According to PET-OMat-S (machine-learned potential), Al2PSb (space group R3m, #160) (biaxially strained by -1% in the (0001) plane) has a volume of 24.9 Å³/atom.